compound  system  method  remark  result
dimer-reconstructed Si(100)-(2×1) surface with each dimer atom capped by one H  etch step (*Si)2(*SiH)GeF + HF(g) → (*Si)2GeF2 + *SiH2 (HF breaking the Ge-Si dimer bond; Ge in place of the reacting Si atom), 1.18 nm² surface cell  RPBE//r²SCAN+rVV10  r2SCAN+rVV10 missed its lab check on barriers  activation barrier (from the adsorbed state) 1.56 eV; transition-state energy (relative to the separated reactants) 1.39 eV; reverse barrier 1.57 eV
(111)-oriented rhodium with a clean surface  etch step HF(g) → F (on 3 Rh) + H (on 3 Rh) (HF breaking its H-F bond), 0.99 nm² surface cell  rev-vdW-DF2//r²SCAN+rVV10  not checked against measurements; its electronic state is in doubt; r2SCAN+rVV10's magnetism here may be an artefact  activation barrier (from the adsorbed state) 0.55 eV; transition-state energy (relative to the separated reactants) 0.38 eV; reverse barrier 0.71 eV; overall barrier (largest rise from any state to a later one) 0.55 eV
α-cristobalite SiO2(101) with 4.9 single silanols per nm²  etch step (*O)3Ge(OH) + HCl(g) → (*O)3GeCl + H2O(g) (HCl replacing OH; Ge in place of the reacting Si atom), 1.63 nm² cell  RPBE//r²SCAN+rVV10  r2SCAN+rVV10 missed its lab check on barriers  activation barrier (from the adsorbed state) 0.70 eV; transition-state energy (relative to the separated reactants) 0.59 eV; reverse barrier (from the adsorbed products) 0.82 eV
amorphous Ta2O5 with 4.7 OH per nm²  reaction O-H* + MoO2Br2 → O-MoOBr2(OH)*, 1.27 nm² cell  optB88-vdW//r²SCAN+rVV10  r2SCAN+rVV10 missed its lab check on barriers; a higher saddle may lie on the way; includes a surface proton's move; one patch of a glass that a learned potential made; other bonds change too; the slab has a lower form  activation barrier (from the adsorbed state) 0.18 eV
hydroxylated m-ZrO2(-111), OH_br density = 4.5 nm⁻² (br = bridging)  reaction O-Zr(C5H5)(NMe2)2* + H2O → O-Zr(C5H5)(NMe2)(OH)* + HNMe2 (co-reactant's ligand exchange; following O-H* + ZrCp(NMe2)3 → O-Zr(C5H5)(NMe2)2* + HNMe2; the grafted Zr is bonded to two O of the surface), 1.33 nm² surface cell  ωB97M-V//r²SCAN+rVV10  r2SCAN+rVV10 missed its lab check on barriers; a higher saddle may lie on the way; the barrier may be largely the molecule's release from another site  activation barrier (from the adsorbed state) 1.79 eV; transition-state energy (relative to the separated reactants) 0.65 eV; reverse barrier (from the adsorbed products) 0.87 eV
SiBCN (amorphous, 8 at% H, model formula Si28B24N54C8H10)  reaction B-N + NH3 → B-NH2 + H-N of one molecule with one B-N bond, one typical site, d(B–N) = 1.45 Å, attacked B bound to 2 N + 1 C, leaving N to 1 B + 2 Si, ∠(attacked–leaving–neighbor) = 104°, 116°  r²SCAN+rVV10  barely checked against measurements; the glass is a bond-switching model; other bonds change too; this glass's gap and easiest reactions may be those of defects; probably about 0.2 eV too low, to judge by coupled cluster on molecules; includes the molecule's move from another atom, where it may react more easily; the attacked bond doesn't fully break  activation barrier (from the molecule's lowest state beside the bond) 3.51 eV
H-covered Si(001)-2×1, with one C atom just under the site  reaction Si3H8(g) + H* → SiH3* + Si2H6(g) (exchange with a surface group; the molecule's Si atom gives one of its own H atoms to the leaving group, and takes the surface's) at a surface Si atom, 2.36 nm² cell  ωB97M-V//r²SCAN+rVV10  not checked against measurements; a lower path may exist; the saddle covers only part of the step  activation barrier (from the adsorbed state) 1.98 eV; transition-state energy (relative to the separated reactants) 1.38 eV; reverse barrier (from the adsorbed products) 1.89 eV; overall barrier (largest rise from any state to a later one, desorption included) 1.98 eV
Si0.5Ge0.5(100) surface with OH on the Si atom and H on the Ge atom of every dimer, on alternating sides of the dimer row  etch step (*Ge)(*GeH)(*Si)Si(OH) + H2O(g) → (*GeH)(*Si)Si(OH)2 + *GeH (H2O breaking the Si-Ge back bond), attack on the 2.39 Å bond of Si, initial distances to O, Si, Ge and Ge of 1.66, 2.36, 2.39 and 2.47 Å respectively, 1.22 nm² slab cell  r²SCAN+rVV10  this method missed its lab check on barriers; one random arrangement of the alloy  activation barrier (from the adsorbed state) 1.54 eV; transition-state energy (relative to the separated reactants) 0.84 eV; reverse barrier 1.18 eV
CaF2(111)  ligand transfer F* + Si(CH3)4 → CH3* + SiF(CH3)3, which hands CH3 to a top Ca atom (originally bonded to 7 F), 1.52 nm² cell  r²SCAN+rVV10  this method missed its lab check on barriers; a lower path may exist  activation barrier (from the adsorbed state) 2.52 eV; transition-state energy (relative to the separated reactants) 2.17 eV; reverse barrier (from the adsorbed products) 1.17 eV; overall barrier (largest rise from any state to a later one, desorption included) 2.52 eV
bare amorphous Al2O3  reaction Ru(EtCp)2 → Ru(EtCp)* + EtCp* (Ru(EtCp)2 = bis(ethylcyclopentadienyl)ruthenium), 1.11 nm² cell  optB88-vdW//r²SCAN+rVV10  r2SCAN+rVV10 missed its lab check on barriers; includes a rearrangement of the surface; one patch of a glass that a learned potential made; the saddle covers only part of the step  activation barrier (from the adsorbed state) 2.21 eV
InP(001)-(2×2), H-covered  reaction Zn(C2H5)2(g) + H* → ZnC2H5* + C2H6(g) (exchange with a surface group; the molecule's C atom bonds to the surface group's H atom, and the rest of the molecule stays on the surface) at a surface P atom, 1 H atom per dimer, A_cell = 1.39 nm²  rev-vdW-DF2//r²SCAN+rVV10  not checked against measurements  activation barrier (from the adsorbed state) 0.94 eV; transition-state energy (relative to the separated reactants) 0.33 eV; reverse barrier (from the adsorbed products) 1.81 eV; overall barrier (largest rise from any state to a later one, desorption included) 0.94 eV
β-Si3N4(0001) with 6.0 OH and 6.0 NH per nm²  reaction Ru(cymene)(chd) → Ru(cymene)* + chd (Ru(cymene)(chd) = (1,3-cyclohexadiene)(p-cymene)ruthenium), 1.50 nm² cell  HSE06-D3(BJ)//r²SCAN+rVV10  r2SCAN+rVV10 missed its lab check on barriers; a lower path may exist; from a constrained structure, not a true saddle; the slab has a lower form  activation barrier (from the adsorbed state) 3.22 eV; transition-state energy (relative to the separated reactants) 2.30 eV
hydroxylated m-HfO2(-111), OH_t = 2.3 nm⁻² and OH_br = 2.3 nm⁻² (t = terminal, br = bridging)  reaction O-Hf(C5H5)(NMe2)2* + O3 → O-Hf(NMe2)2(C5H5O3)* (oxidant's insertion; following O-H* + HfCp(NMe2)3 → O-Hf(C5H5)(NMe2)2* + HNMe2; the grafted Hf is bonded to two O of the surface), 1.31 nm² surface cell  ωB97M-V//r²SCAN+rVV10  not checked against measurements; a barrierless path may exist; its electronic state is in doubt; one determinant describes ozone poorly  activation barrier (from the adsorbed state) 0.60 eV; transition-state energy (relative to the separated reactants) 0.52 eV; reverse barrier 1.82 eV
clean (110) facet of W  reaction MoO2(acac)2 → MoO(acac)2* + O* (MoO2(acac)2 = bis(acetylacetonato)dioxomolybdenum), 1.48 nm² supercell  optB88-vdW//r²SCAN+rVV10  r2SCAN+rVV10 missed its lab check on barriers; a higher saddle may lie on the way; other bonds change too; the adsorbed molecule has a nearly broken bond; the saddle may be that of another motion  activation barrier (from the adsorbed state) -0.21 eV
amorphous WO3 with 4.1 OH per nm² (a model of tungsten's native oxide)  reaction O-H* + Ru(tmm)(CO)3 → O-Ru(CO)3(tmm·H)* (Ru(tmm)(CO)3 = tricarbonyl(trimethylenemethane)ruthenium), 1.46 nm² cell  optB88-vdW//r²SCAN+rVV10  r2SCAN+rVV10 missed its lab check on barriers; one patch of a glass that a learned potential made  activation barrier (from the adsorbed state) 0.96 eV; transition-state energy (relative to the separated reactants) 0.12 eV
Cl-covered Ge(110)  reaction SiH2Cl2(g) + Cl* → H* + SiHCl3(g) (exchange with a surface group; the two bonds swap partners) at a surface Ge atom, 1.36 nm² cell  rev-vdW-DF2//r²SCAN+rVV10  not checked against measurements; includes the strain of a crowded layer  activation barrier (from the adsorbed state) 1.98 eV; transition-state energy (relative to the separated reactants) 1.59 eV; reverse barrier (from the adsorbed products) 2.63 eV; overall barrier (largest rise from any state to a later one, desorption included) 1.98 eV
bare Mo(110)  reaction Ru(tmm)(CO)3 → C7H5O3Ru* + H* (by C-H scission; Ru(tmm)(CO)3 = tricarbonyl(trimethylenemethane)ruthenium), 1.12 nm² cell  r²SCAN+rVV10  this method missed its lab check on barriers; the adsorbed molecule has a nearly broken bond  activation barrier (from the adsorbed state) 0.55 eV
pristine (100) surface of TiN  reaction MoCl5 → MoCl4* + Cl* at a full inhibitor layer of butylphosphonic acid (bound by BuPO3H2 → PC4H10O3* + ½ H2; 5.6 per nm²), 1.78 nm² supercell  r²SCAN+rVV10  not checked against measurements; a surface atom is drawn up, over an unknown barrier; from a constrained structure, not a true saddle; the adsorbed precursor is ionized, so this holds only at about one per cell  activation barrier (from the adsorbed state) 5.55 eV
amorphous hydrogenated silicon-rich nitride (SiN:H) with 13 atomic percent hydrogen (simulation cell Si52N56H16)  reaction Si-N + HF → Si-F + H-N of one molecule with one Si-N bond, for the bond that gave the lowest TS in the search  PBE0-D3(BJ) on r²SCAN+rVV10 geometries  barely checked against measurements; the glass is a bond-switching model; probably about 0.2 eV too low, to judge by coupled cluster on molecules; the molecule may have easier ways to react; the attacked bond doesn't fully break  activation barrier (from the molecule's lowest state beside the bond) 0.45 eV
clean strained-Si (001) surface (2×1, −3.0% in-plane strain)  reaction Sn (adatom) + Si (top layer) → Sn (top layer) + Si (adatom) (an adatom's exchange into the top layer), 2.22 nm² surface cell  rev-vdW-DF2//r²SCAN+rVV10  not checked against measurements  activation barrier 1.41 eV; reverse barrier 0.82 eV
otherwise clean Ge(001)-2×1  reaction PH2* → PH* + H* (decomposition of an adsorbed fragment; the group's H moves to a surface Ge atom that is three or more bonds from its site, and its P atom bonds to a surface Sn atom that is bonded to its site) at the two atoms of one dimer (Ge-PH2 and Sn-H), 2.56 nm² cell  r²SCAN+rVV10  this method missed its lab check on barriers  activation barrier 2.38 eV; reverse barrier 2.32 eV
MgSiO3 glass  reaction Si-O + NH3 → Si-NH2 + H-O of one molecule with one Si-O bond, one typical site, d(Si–O) = 1.62 Å, ∠Si–O–X = 80°, 128° and 139° to this bond, attacked Si coordination 4 O, leaving O coordination 1 Si + 3 Mg  PBE0-D3(BJ) on r²SCAN+rVV10 geometries  barely checked against measurements; a learned potential made the glass; other bonds change too; probably about 0.2 eV too low, to judge by coupled cluster on molecules; the search is unsure in glasses with a metal; the highest of 3 saddles; includes the molecule's move from another atom, where it may react more easily  activation barrier (from the molecule's lowest state beside the bond) 1.61 eV
otherwise clean Si0.75Ge0.25(001)-2×1 with its in-plane lattice constant fixed to that of Si (strain −1.0%)  reaction Cl* + H* → HCl(g) (recombinative desorption) at the two atoms of one dimer (Ge-Cl and Ge-H), 2.36 nm² surface cell  RPBE//r²SCAN+rVV10  r2SCAN+rVV10 missed its lab check on barriers; one random arrangement of the alloy  activation barrier 1.45 eV; reverse barrier (from the adsorbed products) 0.14 eV; overall barrier (largest rise from any state to a later one, desorption included) 1.45 eV
adsorbate-free InAs(110)  reaction Sn (adatom) + In (top layer) → Sn (top layer) + In (adatom) (an adatom's exchange into the top layer), 1.57 nm² surface cell  RPBE//r²SCAN+rVV10  not checked against measurements  activation barrier 0.82 eV; reverse barrier 1.46 eV